Simulation summary

[r2SCAN, harmonic] lithium tetrabromoaluminate (space group Cmcm, no. 63): min ω_opt(Γ) (r2SCAN, < 0 if imaginary) = 33 cm-1, highest q = 0 phonon frequency from the analytic part of the r2SCAN dynamical matrix = 430 cm-1, lowest r2SCAN phonon frequency at zone-boundary points q = G/2 (negative if imaginary) = 27 cm-1, r2SCAN most negative phonon frequency (0 if no imaginary modes) = 0 cm-1, highest phonon frequency calculated with r2SCAN = 448 cm-1, ⟨ωph⟩ (r2SCAN) = 151 cm-1
[r2SCAN+rVV10] CdGaAlTe4 (space group I-4): average volume per atom = 32.1 Å3/atom